Calculated properties

Crystal	Symmetry	Functional	Remark	Energy of formation [eV per atom]
Br6Cs3Sc	#225	LDA	doubtful: it includes the strain energy of another functional's geometry	-2.0
Ni3O5Sr2	#71	r2SCAN	doubtful: it includes the strain energy of another functional's geometry	-1.8
C36H30O6	P-1	PBEsol	doubtful: it includes the strain energy of another functional's geometry	-0.1
Na3NbS2Se2	#35	r2SCAN	-	-1.2
As8Ga3In5	#6	r2SCAN	-	-0.4
CrFe3S6	#148	MACE-MPA-0 (machine-learned potential)	-	-0.4
Al4Co2CuRh	#166	r2SCAN	-	-0.6
Ge2MgO4Zn	#25	rev-vdW-DF2	-	-1.5
Hg2Se6SnZn3	#5	HSE06	doubtful: it includes the strain energy of another functional's geometry	-0.4
Ir2Pd3RuSi3	#38	PBEsol	-	-0.5
Bi2Cs3Na3	#156	MACE-MPA-0 (machine-learned potential)	-	-0.4
Nb2S4Se2W	#156	rev-vdW-DF2	-	-1.0
Ti5WC2	Pm	rMS-RPBEl	doubtful: it includes the strain energy of another functional's geometry	-0.4
Li4MnTe4	#121	AM05	doubtful: it includes the strain energy of another functional's geometry	-0.5
Au2BiIn2	#164	r2SCAN	-	-0.1
Nb3Mo3PbGe	R3	r²SCAN+rVV10	-	-0.1